We ran PBE on Pb3SSeTe (#44) and found that its a-axis lattice constant is 4.407 Å, its lattice constant b is 6.295 Å, its cell parameter along the c axis is 13.29 Å, its calculated density is 7.747 g/cm³, its average nearest-neighbour interatomic distance is 3.037 Å and its minimum distance between any two atoms is 2.978 Å.